crystal; symmetry; case; theory; magnetic moment [Bohr magnetons per atom]
Al1 Fe1 La2 O6; Fm3̄m; at 5 GPa; HSE06; 0.30
FeSe (ferrous selenide); Cmme; +1.5% biaxial strain in the (001) plane, other dimensions held; r2SCAN; 0.00